First-principles data

[DD-r²SCAN] monoclinic IGZO [P2/m, monoclinic], Re-on-Ga substitution, ordered cations, spin moment of 0 μB in the +4 charge state and 1 μB in the +3 charge state (remark: an unsure charge correction; such values missed their lab check): vertical optical emission energy, conduction band to defect, charge +4 before capture = 1.93 eV, optical ionization energy (vertical) for electron detrapping from charge +3 = 4.05 eV, vertical photoionisation energy for hole release from charge state +4 = 2.15 eV
[hybrid DFT (HSE06)] monoclinic HfO2 [P21/c], Ag on Hf's site, net spin 1 μB at charge -2 and 0 μB at charge -3 (remark: the host also self-traps holes; such energies were too low in their lab check): E_em^vert (h⁺ capture, initial q = -3) = 1.87 eV, vertical photoionisation energy for hole release from charge state -2 = 4.25 eV
[hybrid DFT (HSE06)] alpha-quartz silicon dioxide [P3₂21, trigonal], interstitial H atom paired with an interstitial F atom, N↑ − N↓ equivalent to 1 μB at q = +1 and 0 μB at q = 0, higher-lying local minimum at q = 0 (remark: such energies were too low in their lab check): vertical optical emission energy, conduction band to defect, charge +1 before capture = 5.27 eV, vertical photoionisation energy for hole release from charge state +1 = 2.55 eV
[hybrid DFT (HSE06)] 4H-SiC [P63mc], P on Si's site next to interstitial H, on the hexagonal site of Si, net spin 1 μB at charge +1 and 0 μB at charge 0, in a metastable form at charge 0 (remark: one charge is never the lowest (negative U); such energies were too low in their lab check): vertical optical emission energy, conduction band to defect, charge +1 before capture = 1.22 eV, optical ionization energy (vertical) for electron detrapping from charge 0 = 2.29 eV, E_em^vert (h⁺ capture, initial q = 0) = 0.85 eV, vertical photoionisation energy for hole release from charge state +1 = 1.92 eV
[DFT (r2SCAN)] gallium(III) nitride, N-site vacancy paired with an In-on-Ga substitution, M_tot = 1 μ_B at q = +2, M_tot = 0 μ_B at q = +1 (remark: one charge would lose its carrier to a band; such energies were too low in their lab check): vertical optical emission energy, conduction band to defect, charge +2 before capture = 2.10 eV, vertical photoionisation energy for hole release from charge state +2 = 0.27 eV
[hybrid DFT (HSE06)] β-Ga2O3 [C2/m], Fe on Ga's site, on the Ga site with 6 O neighbours at a mean 2.00 Å, net spin 4 μB at charge +1 and 5 μB at charge 0 (remark: the spin is unsure; such energies were too low in their lab check): vertical optical emission energy, conduction band to defect, charge +1 before capture = 2.38 eV
[DD-r²SCAN] monoclinic zirconium dioxide [P2₁/c, monoclinic], Re-on-Zr substitution, M_tot = 1 μ_B at q = +2, M_tot = 2 μ_B at q = +1 (remark: such values missed their lab check): vertical optical emission energy, conduction band to defect, charge +2 before capture = 2.74 eV, optical ionization energy (vertical) for electron detrapping from charge +1 = 4.77 eV
[hybrid DFT (HSE06)] β-silicon nitride, interstitial H atom paired with a B-on-Si substitution, N↑ − N↓ equivalent to 1 μB at q = -1 and 0 μB at q = -2, higher-lying local minimum at q = -1 (remark: it has rearranged away from the named sites; one charge is never the lowest (negative U); the pair isn't bound at some charges; such energies were too low in their lab check): vertical optical emission energy, conduction band to defect, charge -1 before capture = 2.67 eV, optical ionization energy (vertical) for electron detrapping from charge -2 = 4.47 eV, E_em^vert (h⁺ capture, initial q = -2) = 1.29 eV, vertical photoionisation energy for hole release from charge state -1 = 3.09 eV
[hybrid DFT (HSE06)] silicon, interstitial H atom paired with substitutional Ge, N↑ − N↓ equivalent to 1 μB at q = 0 and 0 μB at q = -1, higher-lying local minimum at q = 0 (remark: one charge is never the lowest (negative U); such energies were too low in their lab check): vertical optical emission energy, conduction band to defect, charge 0 before capture = 0.57 eV, optical ionization energy (vertical) for electron detrapping from charge -1 = 0.84 eV, E_em^vert (h⁺ capture, initial q = -1) = 0.30 eV, vertical photoionisation energy for hole release from charge state 0 = 0.57 eV
[HISS] aluminum nitride, Ru-on-Al substitution, M_tot = 2 μ_B at q = -1, M_tot = 3 μ_B at q = -2 (remark: the spin is unsure; a lower electronic state was found; such values missed their lab check): vertical optical emission energy, conduction band to defect, charge -1 before capture = 0.76 eV, optical ionization energy (vertical) for electron detrapping from charge -2 = 2.96 eV, E_em^vert (h⁺ capture, initial q = -2) = 3.65 eV, vertical photoionisation energy for hole release from charge state -1 = 5.86 eV
[DFT (r2SCAN)] germanium, interstitial F atom paired with a monovacancy, M_tot = 1 μ_B at q = 0, M_tot = 2 μ_B at q = -1 (remark: the spin is unsure; depends on the cell's size; such energies were too low in their lab check): vertical optical emission energy, conduction band to defect, charge 0 before capture = 0.23 eV, optical ionization energy (vertical) for electron detrapping from charge -1 = 0.32 eV, E_em^vert (h⁺ capture, initial q = -1) = 0.13 eV, vertical photoionisation energy for hole release from charge state 0 = 0.22 eV
[hybrid DFT (HSE06)] zircon-type hafnium orthosilicate, Si-site vacancy, N↑ − N↓ equivalent to 4 μB at q = +2 and 3 μB at q = +1, higher-lying local minimum at q = +1 (remark: the same atoms are lower as another defect; such energies were too low in their lab check): vertical optical emission energy, conduction band to defect, charge +2 before capture = 5.55 eV, vertical photoionisation energy for hole release from charge state +2 = 1.70 eV
[hybrid DFT (HSE06)] sinoite (disilicon dinitride oxide), N-site vacancy, M_tot = 0 μ_B at q = +1, M_tot = 1 μ_B at q = 0 (remark: the same atoms are lower as another defect; such energies were too low in their lab check): vertical optical emission energy, conduction band to defect, charge +1 before capture = 2.13 eV, optical ionization energy (vertical) for electron detrapping from charge 0 = 4.94 eV, E_em^vert (h⁺ capture, initial q = 0) = 1.66 eV, vertical photoionisation energy for hole release from charge state +1 = 4.47 eV
[hybrid DFT (HSE06)] sapphire (aluminum oxide), Al-site vacancy, M_tot = 3 μ_B at q = +2, M_tot = 2 μ_B at q = +1 (remark: the same atoms are lower as another defect; such energies were too low in their lab check): vertical optical emission energy, conduction band to defect, charge +2 before capture = 6.06 eV, vertical photoionisation energy for hole release from charge state +2 = 2.05 eV